Formula; Space group; System; Functional; Remark; Result
Li₃NbO₄ (lithium niobium oxide); Pmn2₁, orthorhombic; neutral O self-interstitial (Oᵢ), 32-atom supercell, referenced to the pure elements; SevenNet-l3i5 (machine-learned potential); -; defect formation energy 1.33 eV
Ca₅As₄P₄; C2/m, monoclinic; neutral vacant As site (Va_{As}), 26-atom supercell, referenced to the pure elements; LAK; doubtful: it includes the strain energy of another functional's geometry; defect formation energy 2.13 eV
Rb₂CdCl₂Br₂ (100); I4/mmm, tetragonal; thickness t = 10.4 Å; DFT (LDA); doubtful: it includes the strain energy of another functional's geometry; surface energy γ 0.21 J/m^2
Cs₂HOCl; -; thin film exposing the (010) face, around 9 Å in thickness, indices relative to the ordered structure's axes, outermost Cs exchanged for K; DFT-PBEsol; -; electron affinity 1.50 eV
Si2Te2I; P-1; sheet, 1 layer; mTASK; -; IP 5.02 eV
RbBeCl₃ (rubidium beryllium chloride); C2/m, monoclinic; Br dopant on a Cl site (Br_{Cl}) (4-fold site), 1/18 substitution; DFT-r2SCAN; -; substitution energy E_sub 0.51 eV
Ca₃CuIn₃Si₂ (calcium copper indium silicide); P31m, trigonal; neutral interstitial O atom (Oᵢ), 27-atom supercell, referenced to the pure elements; DFT (LDA); doubtful: it includes the strain energy of another functional's geometry; defect formation energy -4.33 eV
Co2Te2ClBr; Pmm2; sheet, 1 layer; r2SCAN+rVV10; -; "average DOS within approximately ±0.2 eV of the Fermi level 0.316 states/eV per atom; spin polarisation near the Fermi level 5.86 %; maximum spin magnetic moment on a single atom 0.336 Bohr magnetons"